Simulation summary

Task: estimate the DFT-HSE06 result for the Co interstitial (Coᵢ) in monoclinic HfO₂ (net spin moment: 2 μB for charge +1, 1 μB for charge 0, metastable defect configuration for charge +1) (remark: such barriers missed their lab check, and real ones can be far lower).
Answer: classical barrier to electron trapping by the defect in charge state +1, from configuration-coordinate curves 0.00 eV and Marcus activation energy for electron capture by the defect in charge state +1 0.00 eV